Simulation summary

At the r2SCAN+rVV10 level, tetragonal (P42/nmc) HfO2 (clamped to the polar phase's (011) plane at +3% biaxial strain, in its own lowest orientation) (remark: the tetragonal cell is distorted, and is tetragonal only on average) shows an effective number of nearest neighbors of Hf of 6.0, a mean interatomic distance from Hf to its bonded neighbors of 2.118 angstrom, an effective number of nearest neighbors of O of 3.1 and a mean interatomic distance from O to its bonded neighbors of 2.120 angstrom.